Task: estimate the rSCAN result for NbS (Fm$\bar{3}$m).
Answer: mean density of states in a window of roughly ±0.2 eV centred on E$_{F}$ 0.908 states/eV per atom and average Fermi velocity 7.185 10⁵ m/s

Task: estimate the PBEsol result for CuNpPO (P4/nmm) (+1.6% uniaxial strain along [001]).
Answer: mean density of states in a window of roughly ±0.2 eV centred on E$_{F}$ 1.355 states/eV per atom, electron spin polarization in an energy window around E$_{F}$ 94.79 %, maximum site-projected spin moment 2.688 μB, E(ε) − E(0) 1.474 meV/atom and uniaxial tensile stress (negative in compression) 2.262 GPa

Q: What does r2SCAN give for Ti2SiN (R-3m)?
A: The mean density of states in a window of roughly ±0.2 eV centred on E$_{F}$ is 0.645 states/eV per atom and the average Fermi velocity is 4.246 10⁵ m/s.

Task: estimate the r2SCAN result for TaHfSiGe (P2$_{1}$/m).
Answer: mean density of states in a window of roughly ±0.2 eV centred on E$_{F}$ 0.398 states/eV per atom

Q: What does r2SCAN give for Pd$_{4}$RuFe$_{5}$ (Cmmm) (-3% biaxial strain in the (100) plane, other dimensions held)?
A: The mean density of states in a window of roughly ±0.2 eV centred on E$_{F}$ is 0.771 states/eV per atom, the electron spin polarization in an energy window around E$_{F}$ is -17.28 % and the maximum site-projected spin moment is 3.080 μB.

Q: What does WC give for OsCr$_{3}$ (Pm$\bar{3}$n) (remark: doubtful: the average over energy may be far from the value at the Fermi level itself, and can even change the other way)?
A: The mean density of states in a window of roughly ±0.2 eV centred on E$_{F}$ is 1.347 states/eV per atom.

Q: What does PBEsol give for GaIn2AlN4 (I4/mmm)?
A: The mean density of states in a window of roughly ±0.2 eV centred on E$_{F}$ is 0.106 states/eV per atom.

Task: estimate the HSEsol+SOC result for TaZrCa$_{2}$O$_{6}$ (Fm$\bar{3}$m).
Answer: mean density of states in a window of roughly ±0.2 eV centred on E$_{F}$ 0.171 states/eV per atom

Task: estimate the vdW-DF-cx result for Sn$_{2}$AgCa (P4/nmm) (on the lattice of CaAgBi2).
Answer: mean density of states in a window of roughly ±0.2 eV centred on E$_{F}$ 0.521 states/eV per atom

Task: estimate the HISS result for MnFe$_{2}$B$_{2}$ (P4/mbm).
Answer: mean density of states in a window of roughly ±0.2 eV centred on E$_{F}$ 0.177 states/eV per atom, electron spin polarization in an energy window around E$_{F}$ 28.36 % and maximum site-projected spin moment 3.427 μB

Q: What does optB88-vdW give for Ru2AgNiAl4 (P4mm)?
A: The mean density of states in a window of roughly ±0.2 eV centred on E$_{F}$ is 0.486 states/eV per atom.

Q: What does HSE06 give for Ni3Sn-type InNi$_{3}$ (at 16 GPa)?
A: The mean density of states in a window of roughly ±0.2 eV centred on E$_{F}$ is 0.373 states/eV per atom, the electron spin polarization in an energy window around E$_{F}$ is -27.43 % and the maximum site-projected spin moment is 0.613 μB.

Task: estimate the PBEsol+SOC result for VZnGa (P63/mmc) (at 6 GPa).
Answer: mean density of states in a window of roughly ±0.2 eV centred on E$_{F}$ 0.607 states/eV per atom, maximum site-projected spin moment 0.896 μB and maximum on-site orbital magnetic moment (absolute value) 0.012 μB

Task: estimate the MVS result for PdGdGe (P$\bar{6}$2m).
Answer: mean density of states in a window of roughly ±0.2 eV centred on E$_{F}$ 0.282 states/eV per atom, electron spin polarization in an energy window around E$_{F}$ 10.23 % and maximum site-projected spin moment 6.825 μB

Task: estimate the HSE06 result for TiCo (Pm-3m) (-2.4% uniaxial strain along [111]).
Answer: mean density of states in a window of roughly ±0.2 eV centred on E$_{F}$ 0.300 states/eV per atom and electron spin polarization in an energy window around E$_{F}$ 58.12 %

Task: estimate the OFR2 result for IrRh6In (P4/mmm).
Answer: mean density of states in a window of roughly ±0.2 eV centred on E$_{F}$ 0.904 states/eV per atom